Calculated properties

formula, symmetry, system, theory, result
Hf4CN3, #15, +1.5% shear deformation between [010] and [100], PBEsol, DOS near E_F (about ±0.4 eV) 0.262 states/eV per atom; energy relative to the unstrained structure 1.489 meV per atom; stress in shear 2.711 GPa
cotunnite (lead chloride), -, +0.75% shear deformation between [010] and [100], GLLB-SC, average electron effective mass 0.96 m_0